DFT results

We ran LDA + Kubo-Greenwood on PBEsol geometries on randomly placed P atoms on Si sites in NiSi in Pnma (3.1 per 100 lattice sites, or 6% of the Si sites, atoms at rest, averaged over directions) (remark: not checked against measurements; the extrapolation to zero broadening is over 20% unsure) and found that its residual (zero-temperature) resistivity is 7.1 uOhm cm and its ρ$_{res}$/c (c = defect concentration) is 2.3 μΩ cm per % of sites.
We ran LDA + Kubo-Greenwood on PBEsol geometries on randomly distributed H interstitials in IrAl in Pm-3m, No. 221 (6.1 per 100 lattice sites, atoms at rest, averaged over directions) (remark: not checked against measurements; over 15% unsure, as the sampled cells differ; the extrapolation to zero broadening is over 20% unsure; spin-orbit coupling, which is left out, would probably raise it; a cell changed shape, which a film might not allow; not fully relaxed) and found that its residual (zero-temperature) resistivity is 31.6 uOhm cm and its ρ$_{res}$/c (c = defect concentration) is 5.2 μΩ cm per % of sites.